First-principles data

When LaCo2B2 (space group I4/mmm) (at p = 3 GPa) is calculated with LDA, the density of states within about 0.2 eV of the Fermi level is 0.415 states/eV per atom.